MgO(100) (clean surface), etch step NF3(g) → F (on 1 Mg) + NF2 (on 3 Mg and 1 O) (NF3 breaking its N-F bond), 1.41 nm² cell by r2SCAN+rVV10 (remark: charges from the smooth valence density) → AIM atomic charge of the reacting Mg at the TS geometry 1.69 e, AIM atomic charge of the reacting O at the TS geometry -1.32 e, AIM atomic charge of the reacting N at the TS geometry 0.72 e, AIM atomic charge of the reacting F at the TS geometry -0.58 e